Calculated properties

crystal & space group & functional & remark & bulk over shear modulus & longitudinal sound speed [km/s] & transverse sound speed [km/s] & mean sound speed [km/s] & Debye temperature [K] & minimum lattice thermal conductivity [W/(m K)] \\
\hline
hexagonal Ru$_{9}$Al$_{3}$B$_{8}$ & P$\bar{6}$2m, No. 189 & r2SCAN & metallic, and in good metals electrons carry most of the heat & 2.06 & 7.44 & 4.04 & 4.51 & 612 & 1.8 \\